DFT results

compound	case	theory	remark	initial-state energy on the reaction path, measured from the bare neutral dangling bond and isolated H2 [eV]	TS energy referenced to the separated reactants, neutral dangling bond and gas-phase H2 [eV]	energy change from the isolated neutral dangling bond and gaseous H2 to the final state [eV]	energy of the separated products relative to the separated reactants [eV]
silicon dangling bond with C_2O back-bonds near the interface of a SiO2 layer on 3C-SiC(001)	0.8 Å into the 3C-SiC from interface 2, total charge 0, reaction: Si• + H2 → Si-H + H	HISS	one path at one site in one model; the same calculation in HSE06 missed its lab check	0.02	1.24	1.05	1.03